We ran MACE-MPA-0 (machine-learned potential) on HfCd6O8 (Fm-3m) (remark: without LO-TO splitting) and found that its highest optical phonon frequency at Γ is 570 cm^-1.

We ran DFT-LDA on FeNi3 (I4/mmm) (on the lattice of FePd3) and found that its total magnetic moment per atom is 1.21 μB per atom. In experiments on unstrained Fe0.25Ni0.75 (Pm-3m), the saturation moment per atom is 1.22 μB (single crystal, 300 K, atomically ordered, volume magnetization).

When In4ZnSb4S (R3m) is calculated with HSE12s, the mean atomic volume is 32.3 A^3/atom.

When TiTa5CN5 (P3m1) is calculated with SevenNet-0 (machine-learned potential), the mean atomic volume is 10.9 A^3/atom.

When In2Sb2Te5Se (Pm) is calculated with HISS (remark: doubtful: it includes the strain energy of another functional's geometry), the ΔE_mix vs. R3m InSbTe3 and R3m InSbSe3 is -1.045 meV atom⁻¹.

We ran HISS on In2Y2BN5 (R-3m) and found that its calculated minimum vertical band gap is 2.691 eV and its direction-averaged hole mass m_h (harmonic mean) is 0.637 m_e.

We ran HSE06 hybrid DFT on CdZn3O2S2 (C2) and found that its mean nearest-neighbour (NN) distance of cadmium for a coordination number of 2 is 2.224 Å and its mean nearest-neighbour (NN) distance of zinc for a coordination number of 2 is 2.001 Å.

When Ag2Ni2CaSrSi4 (C222) is calculated with MACE-MPA-0 (machine-learned potential), the transverse wave speed c_T in a polycrystalline solid is 2.851 km/s and the Debye temperature (elastic) is 361.1 K.